DFT results

1. LiI (No. 129), temperature: 300, bands: hse06, carriers: holes, doping: 19: r2SCAN's bands fitted to HSE06's (with spin-orbit coupling) band gap used in the calculation (HSE06 with spin-orbit coupling) 4.58 eV
2. CuBe (Pm-3m): r2SCAN crystal density 6.31 g/cm³, E_compound − E_competing phases -2 meV/atom, cohesion energy 3.96 eV/atom, density of states at the Fermi level 0.23 per eV per atom
3. Na2(NO3)Cl (No. 13): r2SCAN+rVV10 formation energy -1.33 eV/atom
4. Sr2Ca4In3N3 (No. 63): r2SCAN+rVV10, for the best-conducting or the mean polarisation (remark: above a zero of ε1 at 0.32 eV that is too damped to count) lowest plasmon energy for the electric field along the most conductive direction or averaged over directions 10.96 eV